Computed values

Ba2RuVO6 (No. 123), +1% uniaxial deformation along [110] by PBE -> density of states N(E) averaged over approximately EF ± 0.2 eV 0.340 states/eV per atom, largest atomic spin magnetic moment 0.962 Bohr magnetons, total energy per atom referenced to zero strain 0.926 meV atom⁻¹, uniaxial stress σ (positive in tension) 2.418 GPa
Ag2InGaS4 (No. 82), -2.4% uniaxial deformation along [001] by PBE+D3(BJ) -> total energy per atom referenced to zero strain 0.970 meV atom⁻¹, uniaxial stress σ (positive in tension) -0.568 GPa
PbVGe2 (P3m1), on the lattice of PbSiGe2 by PBEsol -> magnetic moment per atom 0.07 μB per atom
PbZnS2 (P3m1) by optB88-vdW -> enthalpy of formation -0.68 eV atom⁻¹
GeBiSbTe4, sheet, +3% in-plane biaxial strain by PBE0@PBE (remark: doubtful) -> conduction band minimum below the vacuum level 4.28 eV
Fe2GaP (P21), +3% biaxial strain in the (001) plane by PET-OMat-S (machine-learned potential) -> mean atomic volume 12.2 Å^3/atom
LaSc (P4/mmm), +2% biaxial strain in the (001) plane, other dimensions held by optB88-vdW (remark: without LO-TO splitting) -> highest-frequency Γ mode without LO–TO splitting 146 cm^-1
Ga6SbAs5 (No. 156) by GFN1-xTB (tight binding) -> mean atomic volume 24.9 Å^3/atom
CdCuZnTe3 (No. 44), +0.5% uniaxial deformation along [010] by PBEsol -> unit cell dimension a 4.277 angstrom, lattice parameter b 4.330 angstrom, unit-cell edge length c 18.50 angstrom, calculated density 6.049 g cm⁻³, nearest-neighbor distance averaged over all atoms 2.608 angstrom, shortest center-to-vertex distance in the Cd coordination polyhedron 2.785 angstrom
ScNbC2 (R-3m), -3% biaxial strain in the (11-20) plane by PBEsol -> mean atomic volume 11.0 Å^3/atom
Al4N3P (No. 187) by LDA -> calculated direct band gap 1.381 eV
W2CoNi (No. 123) by PBE (remark: not the ground state) -> elastic constant C13 175.5 GPa, elastic constant C33 444.1 GPa, elastic constant C44 83.66 GPa